Compound & Symmetry & System & Method & Remark & Defect formation energy [eV] \\
\hline
Ti$_4$Nb$_3$N$_7$ & C2/m, monoclinic & V$_{Ti}^{0}$ center (site 2 of 2), 42-atom supercell, referenced to the pure elements & r2SCAN meta-GGA & - & 2.59 \\
RhPd$_7$ & Fm$\bar{3}$m, cubic & V$_{Rh}^{0}$ center, supercell of 32 atoms, under rhodium-rich conditions & HSE06 hybrid DFT & doubtful: it includes the strain energy of another functional's geometry & 1.17 \\
NbWO$_4$ & I4$_1$md, tetragonal & V$_{W}^{0}$ center, 36-atom supercell, referenced to the pure elements & HSE06 hybrid DFT & doubtful: it includes the strain energy of another functional's geometry & 0.64 \\
Ti$_3$VC$_2$N$_2$ & Cm, monoclinic & v$_{N}^{0}$ center (next to 5 Ti and 1 V), 32-atom supercell, referenced to the pure elements & PET-MAD-S 1.6 (machine-learned potential) & - & 2.59 \\
HPbOI & C2/m, monoclinic & V$_{I}^{0}$ center, 32-atom supercell, referenced to the pure elements & HSE06 hybrid DFT & doubtful: it includes the strain energy of another functional's geometry & 2.76 \\
La3GaO & P4/mmm & neutral Ga vacancy, 25-atom cell, from the pure elements & HSE06 hybrid DFT & doubtful: it includes the strain energy of another functional's geometry & 1.19 \\
PdSn$_2$ & Fm$\bar{3}$m, cubic & O$_{i}^{0}$ center, supercell of 24 atoms, under palladium-rich conditions & r2SCAN meta-GGA & - & -0.43 \\
Fe$_2$Pt$_3$Ni$_3$ & Pmmm, orthorhombic & B$_{i}^{0}$ center, 32-atom supercell, referenced to the pure elements & SevenNet-0 (machine-learned potential) & - & 0.13 \\
Pd$_9$AgBi$_2$ & P4/mmm, tetragonal & Pd$_{Bi}^{0}$ center, 24-atom supercell, referenced to the pure elements & SevenNet-l3i5 (machine-learned potential) & - & 1.23 \\
MgTa2Pd9 & P4/mmm & neutral N interstitial, 24-atom cell, from the pure elements & r2SCAN meta-GGA & - & 1.00 \\
AgBGeO$_4$ & I$\bar{4}$, tetragonal & V$_{Ag}^{0}$ center, 28-atom supercell, referenced to the pure elements & PBEsol+D3(BJ) & doubtful: it includes the strain energy of another functional's geometry & 0.46 \\
BaPbZr2O6 & Cm & neutral Cu interstitial, 30-atom cell, from the pure elements & MACE-MPA-0 (machine-learned potential) & - & 1.87 \\